[DLPNO-CCSD(T)/CBS//B3LYP-D4 plus ωB97M-V/SMD solvation] aqueous-phase acidic Si–Cl hydrolysis with H3O⁺ in a SiH2(SiH3)–Cl cluster representing silicon after halogen etching, 3 further explicit waters, etchant at 1 mol/L, associative path (remark: this method missed its lab check; no saddle was found, so a constrained structure stands in for it; probably too high, as the hydronium must stay beside the bond): first transition-state free energy referenced to the reactants at infinite separation (silicon–oxygen bond formation, 25 °C) = 57.2 kJ mol⁻¹
[ωB97M-V/SMD//B3LYP-D4] aqueous cleavage of the Hf-O bond of Hf(OH)3-OAl(OH)2(H2O) (a cluster model of doped or mixed HfO2) by H3PO4, 3 further explicit waters, etchant at 1 mol/L, a path on which the metal first binds the new group (remark: this method missed its lab check; no saddle was found, so a constrained structure stands in for it; in ωB97M-V/SMD it lies below a neighboring minimum, so is no barrier from that side; includes the metal's uptake of water; the metal may hold too few waters; forms with a further bridge, which can be much lower, were left out): first transition-state free energy referenced to the reactants at infinite separation (hafnium–oxygen bond formation, 25 °C) = -39.8 kJ mol⁻¹
[PBE0-D3(BJ)/SMD//B3LYP-D4] the aqueous cleavage of the Si-O bond of SiF3-OSiH3 (a cluster model of SiO2) by HO2⁻ (keeping its O-O bond), 3 further explicit waters, etchant at 1 mol/L, associative path (remark: this method missed its lab check; no saddle was found, so a constrained structure stands in for it; in ωB97M-V/SMD it lies below a neighboring minimum, so is no barrier from that side): first transition-state free energy referenced to the reactants at infinite separation (silicon–oxygen bond formation, 25 °C) = 21.2 kJ mol⁻¹
[PBE0-D3(BJ)/SMD//B3LYP-D4] aqueous-phase breaking of the Si-H bond of Si(OH)F2-H by the F⁻ ion, 3 further explicit waters, etchant at 1 mol/L, associative path (remark: this method missed its lab check; no saddle was found, so a constrained structure stands in for it): first transition-state free energy referenced to the reactants at infinite separation (silicon–fluorine bond formation, 25 °C) = 19.1 kJ mol⁻¹
[LC-ωPBE-D3(BJ)/SMD//B3LYP-D4] Si–O scission by HF2⁻(aq) in the SiF3-OGe(OH)3 cluster representing the oxide of SiGe, 3 further explicit waters, etchant at 1 mol/L, associative path (remark: this method missed its lab check; no saddle was found, so a constrained structure stands in for it): first transition-state free energy referenced to the reactants at infinite separation (silicon–fluorine bond formation, 25 °C) = 19.4 kJ mol⁻¹
[ωB97M-V/C-PCM//B3LYP-D4] the aqueous cleavage of the Si-N bond of Si(NHSiH3)2(OH)-NHSiH3 (a cluster model of silicon nitride) by H3PO4, 3 further explicit waters, etchant at 1 mol/L, associative path (remark: this method missed its lab check; the vibrations don't confirm a saddle): first transition-state free energy referenced to the reactants at infinite separation (silicon–oxygen bond formation, 25 °C) = 47.1 kJ mol⁻¹
[DLPNO-CCSD(T)/CBS//B3LYP-D4 plus ωB97M-V/SMD solvation] aqueous Si-O scission with HF as the etching species (Si(OSiH3)F2-OSiH3 cluster for SiO2), 1 further explicit water, etchant at 1 mol/L, associative path (remark: this method missed its lab check; in ωB97M-V/SMD it lies below a neighboring minimum, so is no barrier from that side): Gibbs energy of activation for TS1 measured from the separated reactants (Si-F formation and H transfer, 25 °C) = 58.6 kJ mol⁻¹
[LC-ωPBE-D3(BJ)/SMD//B3LYP-D4] the aqueous oxidation of the Ge-Si bond of GeH(GeH3)(SiH3)-SiH3 (a cluster model of SiGe) by H2O2, 3 further explicit waters, etchant at 1 mol/L, multistep oxidation (remark: this method missed its lab check; no saddle was found, so a constrained structure stands in for it): Gibbs energy of the first transition state relative to the separated reactants (Si-O forms, Ge-Si breaks and 2 H transfers, 25 °C) = 134.8 kJ/mol
[r2SCAN-D4/SMD//B3LYP-D4] breaking of the Si-N bond by HF2⁻(aq) in SiN_x modeled as the cluster SiF3-NHSi(OH)3, 3 further explicit waters, etchant at 1 mol/L, associative path (remark: this method missed its lab check; the vibrations don't confirm a saddle): Gibbs energy of activation for TS1 measured from the separated reactants (Si-F formation and H transfer, 25 °C) = 11.4 kJ mol⁻¹
[DLPNO-CCSD(T)/CBS//B3LYP-D4 plus ωB97M-V/SMD solvation] cleavage of the Si–H bond in the SiGe cluster model SiH(GeH3)F-H by aqueous F⁻, 3 further explicit waters, etchant at 1 mol/L, associative path (remark: this method missed its lab check; no saddle was found, so a constrained structure stands in for it; in ωB97M-V/SMD it lies below a neighboring minimum, so is no barrier from that side): first transition-state free energy referenced to the reactants at infinite separation (silicon–fluorine bond formation, 25 °C) = 33.3 kJ mol⁻¹
[PBE0-D3(BJ)/SMD//B3LYP-D4] cleavage of the Si–Ge bond by aqueous NH2O⁻ in the SiH2(GeH3)-GeH3 cluster model of SiGe, 3 further explicit waters, etchant at 1 mol/L, associative path (remark: this method missed its lab check; no saddle was found, so a constrained structure stands in for it): first transition-state free energy referenced to the reactants at infinite separation (silicon–oxygen bond formation, 25 °C) = 31.4 kJ mol⁻¹
[LC-ωPBE-D3(BJ)/SMD//B3LYP-D4] the aqueous cleavage of the Si-Ge bond of SiH(GeH3)F-GeH3 (a cluster model of SiGe) by water, 3 further explicit waters, in pure water, associative path (remark: this method missed its lab check; in ωB97M-V/SMD it lies below a neighboring minimum, so is no barrier from that side): Gibbs energy change at 25 °C on going from the separated reactants to transition state 1 (Si-O formation accompanied by 2 H transfers) = 63.2 kJ mol⁻¹, Gibbs free energy change at 25 °C from the isolated reactants to the third transition state (transfer of hydrogen) = 72.5 kJ mol⁻¹
[PBE0-D3(BJ)/SMD//B3LYP-D4] hydrolysis of the Ge–O bond in the GeO2 cluster model Ge(OH)3-OGeH3 by H2O in aqueous solution, 3 further explicit waters, in pure water, associative path (remark: this method missed its lab check; in ωB97M-V/SMD it lies below a neighboring minimum, so is no barrier from that side): first transition-state free energy referenced to the reactants at infinite separation (germanium–oxygen bond formation, 25 °C) = 36.2 kJ mol⁻¹, ΔG(separated reactants → TS2) at 25 °C with 2 H transfers in TS2 = 58.6 kJ mol⁻¹, Gibbs free energy change at 25 °C from the isolated reactants to the third transition state (transfer of hydrogen) = 56.5 kJ mol⁻¹
[LC-ωPBE-D3(BJ)/SMD//B3LYP-D4] cleavage of the Ge–Ge bond in GeHF2-GeH3 (Ge cluster model) by HF in aqueous solution, 3 further explicit waters, etchant at 1 mol/L, associative path (remark: this method missed its lab check; in ωB97M-V/SMD it lies below a neighboring minimum, so is no barrier from that side): Gibbs energy of activation for TS1 measured from the separated reactants (Ge-F formation and H transfer, 25 °C) = 27.5 kJ mol⁻¹, Gibbs free energy change at 25 °C from the isolated reactants to the third transition state (transfer of hydrogen) = 164.3 kJ mol⁻¹
[ωB97M-V/SMD//B3LYP-D4] the aqueous cleavage of the Si-N bond of Si(NHSiH3)2(NH2)-NH2 (a cluster model of silicon nitride) by acid hydrolysis with H3O⁺, 3 further explicit waters, etchant at 1 mol/L, associative path (remark: this method missed its lab check; the vibrations don't confirm a saddle): first transition-state free energy referenced to the reactants at infinite separation (silicon–oxygen bond formation, 25 °C) = 5.1 kJ mol⁻¹
[PBE0-D3(BJ)/SMD//B3LYP-D4] the aqueous cleavage of the Ge-Ge bond of Ge(GeH3)F2-GeH3 (a cluster model of germanium) by HF2⁻, 3 further explicit waters, etchant at 1 mol/L, associative path (remark: this method missed its lab check; no saddle was found, so a constrained structure stands in for it): Gibbs energy of activation for TS1 measured from the separated reactants (Ge-F formation and H transfer, 25 °C) = 40.1 kJ mol⁻¹
[ωB97M-V/C-PCM//B3LYP-D4] wet-etch step in which aqueous HF2⁻ cleaves the Ge-H bond of the Ge cluster model Ge(GeH3)2(OH)-H, 3 further explicit waters, etchant at 1 mol/L, associative path (remark: this method missed its lab check; no saddle was found, so a constrained structure stands in for it): first transition-state free energy referenced to the reactants at infinite separation (germanium–fluorine bond formation, 25 °C) = 63.6 kJ mol⁻¹
[PBE0-D3(BJ)/SMD//B3LYP-D4] cleavage of the germanium–hydrogen bond by aqueous F⁻ in germanium modeled as a Ge(GeH3)2F–H cluster, 3 further explicit waters, etchant at 1 mol/L, associative path (remark: this method missed its lab check; no saddle was found, so a constrained structure stands in for it; in ωB97M-V/SMD it lies below a neighboring minimum, so is no barrier from that side): first transition-state free energy referenced to the reactants at infinite separation (germanium–fluorine bond formation, 25 °C) = 32.8 kJ mol⁻¹
[LC-ωPBE-D3(BJ)/SMD//B3LYP-D4] the aqueous oxidation of the Ge-H bond of GeH(GeH3)(OH)-H (a cluster model of germanium) by HO2⁻, 3 further explicit waters, etchant at 1 mol/L, multistep oxidation (remark: this method missed its lab check; no saddle was found, so a constrained structure stands in for it): first transition-state free energy referenced to the reactants at infinite separation (germanium–oxygen bond formation, 25 °C) = 22.9 kJ mol⁻¹
[PBE0-D3(BJ)/SMD//B3LYP-D4] aqueous cleavage of the Si-O bond of Si(OH)2-O in the ring Si(OH)2O(SiH2O)4 (a cluster model of SiO2) by H3PO4, 3 further explicit waters, etchant at 1 mol/L, associative path (remark: this method missed its lab check; in ωB97M-V/SMD it lies below a neighboring minimum, so is no barrier from that side): first transition-state free energy referenced to the reactants at infinite separation (silicon–oxygen bond formation, 25 °C) = 48.1 kJ mol⁻¹
[ωB97M-V/SMD//B3LYP-D4] the aqueous cleavage of the Si-O bond of Si(CH3)(OH)2-OSi(OH)3 (a cluster model of a low-k organosilicate) by water, 3 further explicit waters, in pure water, associative path (remark: this method missed its lab check; in ωB97M-V/SMD it lies below a neighboring minimum, so is no barrier from that side): Gibbs energy change at 25 °C on going from the separated reactants to transition state 1 (Si-O formation accompanied by 2 H transfers) = 101.6 kJ mol⁻¹, ΔG‡ of the second TS (Si–O scission with H transfer, 25 °C) measured from the separated reactants = 101.4 kJ mol⁻¹
[LC-ωPBE-D3(BJ)/SMD//B3LYP-D4] the aqueous cleavage of the Si-Si bond of Si(SiH3)F2-SiH3 (a cluster model of silicon) by H3PO4, 3 further explicit waters, etchant at 1 mol/L, associative path (remark: this method missed its lab check; in ωB97M-V/SMD it lies below a neighboring minimum, so is no barrier from that side; the vibrations don't confirm a saddle): first transition-state free energy referenced to the reactants at infinite separation (silicon–oxygen bond formation, 25 °C) = 16.6 kJ mol⁻¹
[PBE0-D3(BJ)/SMD//B3LYP-D4] aqueous cleavage of the Si-Si bond of Si(OH)-Si at a corner of a ten-atom cage cut from silicon and capped with H, as on a (111) face (a cluster model of silicon) by HF, 3 further explicit waters, etchant at 1 mol/L, associative path (remark: this method missed its lab check; in ωB97M-V/SMD it lies below a neighboring minimum, so is no barrier from that side): Gibbs energy change at 25 °C on going from the separated reactants to transition state 1 (Si-F formation accompanied by 2 H transfers) = 61.7 kJ mol⁻¹
[LC-ωPBE-D3(BJ)/SMD//B3LYP-D4] aqueous cleavage of the Si-Si bond of SiH2-SiH2 in the ring SiH2(SiH2)5 (a cluster model of amorphous silicon) by water, 3 further explicit waters, in pure water, associative path (remark: this method missed its lab check; in ωB97M-V/SMD it lies below a neighboring minimum, so is no barrier from that side): Gibbs energy change at 25 °C on going from the separated reactants to transition state 1 (Si-O formation accompanied by 2 H transfers) = 120.7 kJ mol⁻¹, Gibbs free energy of TS3 (2 H transfers) relative to the separated reactants at 25 °C = 115.6 kJ mol⁻¹
[ωB97M-V/SMD//B3LYP-D4] aqueous-phase oxidation of In(OH)2(H2O)-AsH2 (a model cluster for InAs) with Br2 at the In-As bond, 3 further explicit waters, etchant at 1 mol/L, multistep oxidation (remark: this method missed its lab check; no saddle was found, so a constrained structure stands in for it; in ωB97M-V/SMD it lies below a neighboring minimum, so is no barrier from that side; includes the metal's uptake of water; the metal may hold too few waters): Gibbs energy of the first transition state relative to the separated reactants (As-Br forms and Br-Br breaks, 25 °C) = 12.1 kJ/mol, Gibbs energy of the second transition state relative to the separated reactants (As-Br forms and In-As breaks, 25 °C) = -175.5 kJ/mol
[PBE0-D3(BJ)/SMD//B3LYP-D4] Si-Si oxidation in the Si(SiH3)2(OH)-SiH3 silicon cluster model by H2O2(aq), 2 further explicit waters, etchant at 1 mol/L, multistep oxidation (remark: this method missed its lab check; in ωB97M-V/SMD it lies below a neighboring minimum, so is no barrier from that side): Gibbs energy change at 25 °C on going from the separated reactants to transition state 1 (Si-O formation accompanied by 2 H transfers) = 83.2 kJ mol⁻¹
[ωB97M-V/C-PCM//B3LYP-D4] aqueous cleavage of the Si-H bond of Si(OSiH3)3-H (a cluster model of silicon's native oxide) by F⁻, 3 further explicit waters, etchant at 1 mol/L, associative path (remark: this method missed its lab check; in ωB97M-V/SMD it lies below a neighboring minimum, so is no barrier from that side): first transition-state free energy referenced to the reactants at infinite separation (silicon–fluorine bond formation, 25 °C) = 35.6 kJ mol⁻¹
[r2SCAN-D4/SMD//B3LYP-D4] aqueous Ge-O scission with HF as the etching species (GeF3-OGe(OH)3 cluster for GeO2), 3 further explicit waters, etchant at 1 mol/L, associative path (remark: this method missed its lab check; no saddle was found, so a constrained structure stands in for it; in ωB97M-V/SMD it lies below a neighboring minimum, so is no barrier from that side): Gibbs energy of activation for TS1 measured from the separated reactants (Ge-F formation and H transfer, 25 °C) = 10.4 kJ mol⁻¹
[LC-ωPBE-D3(BJ)/SMD//B3LYP-D4] Si-Si oxidation in the Si(OH)3-SiH3 silicon cluster model by H2O2(aq), 4 further explicit waters, etchant at 1 mol/L, multistep oxidation (remark: this method missed its lab check; in ωB97M-V/SMD it lies below a neighboring minimum, so is no barrier from that side): Gibbs energy of activation for TS1 measured from the separated reactants (Si-O formation and H transfer, 25 °C) = 71.0 kJ mol⁻¹
[LC-ωPBE-D3(BJ)/SMD//B3LYP-D4] aqueous cleavage of the Si-H bond of Si(OSiH3)3-H (a cluster model of silicon's native oxide) by water (helped by H3PO4), 3 further explicit waters, etchant at 1 mol/L, associative path (remark: this method missed its lab check; in ωB97M-V/SMD it lies below a neighboring minimum, so is no barrier from that side): first transition-state free energy referenced to the reactants at infinite separation (silicon–oxygen bond formation, 25 °C) = 69.1 kJ mol⁻¹
[ωB97M-V/SMD//B3LYP-D4] wet-etch reaction in which liquid water breaks the Si-Si bond of silicon modeled as a SiH(SiH3)(OH)-SiH3 cluster, 3 further explicit waters, in pure water, associative path (remark: this method missed its lab check; in ωB97M-V/SMD it lies below a neighboring minimum, so is no barrier from that side): Gibbs energy change at 25 °C on going from the separated reactants to transition state 1 (Si-O formation accompanied by 2 H transfers) = 89.6 kJ mol⁻¹
[DLPNO-CCSD(T)/CBS//B3LYP-D4 plus ωB97M-V/SMD solvation] the aqueous cleavage of the Si-Si bond of SiH(OSiH3)(SiH3)-SiH3 (a cluster model of silicon's native oxide) by OH⁻, 3 further explicit waters, etchant at 1 mol/L, associative path (remark: this method missed its lab check; in ωB97M-V/SMD it lies below a neighboring minimum, so is no barrier from that side): Gibbs energy of activation for TS1 measured from the separated reactants (Si-O formation and H transfer, 25 °C) = 41.7 kJ mol⁻¹